Simulation summary

Formula, Space group, experimental value, Functional, Result
monoclinic CoP2O6, C2/c, -, DFT-HSE06, calculated Eg (direct) 4.91 eV
LiScO2, I41/amd, -, DFT-r2SCAN, calculated Eg (direct) 4.53 eV
Zr3N4, Pnma, "Zr3N4 (cubic Th3P4 type, I-43d): band gap 1.6 eV (direct; spectroscopy combined with theory, soft X-ray spectroscopy)", r²SCAN+rVV10, calculated Eg (direct) 1.45 eV
orthorhombic Al2SiTe, Pna21, -, DFT-HSE06, calculated Eg (direct) 1.62 eV
orthorhombic RbF·H2O, Pnma, -, DFT-HSE06, calculated Eg (direct) 7.32 eV; volumetric mass density 2.80 g/cm³; ΔE vs. competing phases -5 meV per atom
trigonal Mg5SrSb4, P-3m1, -, DFT-HSE06, calculated Eg (direct) 1.83 eV
orthorhombic Cd2MgO3, Cmc21, -, DFT-HSE06, calculated Eg (direct) 2.28 eV; calculated band gap with SOC 2.27 eV
layered perovskite Ta2LaRbO7, -, -, DFT-HSE06, calculated Eg (direct) 4.06 eV
monoclinic HgCu2SiTe2S2, C2, -, DFT-HSE06, calculated Eg (direct) 1.08 eV; calculated band gap with SOC 1.01 eV; volumetric mass density 5.94 g/cm³; ΔE vs. competing phases 74 meV per atom
CsGaO2, Fd-3m, -, DFT-HSE06, calculated Eg (direct) 4.79 eV; calculated band gap with SOC 4.79 eV; volumetric mass density 5.21 g/cm³; ΔE vs. competing phases 51 meV per atom
tetragonal AlHg2CuS4, I-4, -, DFT-HSE06, calculated Eg (direct) 1.34 eV
orthorhombic Hg2AgBS4, Pmn21, -, r²SCANh, calculated Eg (direct) 1.60 eV; calculated band gap with SOC 1.59 eV; volumetric mass density 6.49 g/cm³; ΔE vs. competing phases 27 meV per atom